Computed values

As measured, undoped AlN (2H, P63mc) has a band gap of 6.2 eV (300 K). According to hybrid DFT (HSE06), a Zn$_\text{Al}$ center in wurtzite aluminum nitride [P6$_{3}$mc, No. 186] (5.56% Zn doping) has a calculated widest gap near the Fermi level of 4.404 eV, a calculated gap between filled and empty levels of 0.550 eV, a net spin moment of the cell of 1 μB and a largest spin moment on one atom of 0.346 μB.